r²SCAN predicts that SnCs2Cl2I2 in I4/mmm, #139 has an average volume per atom of 43.0 Å^3/atom.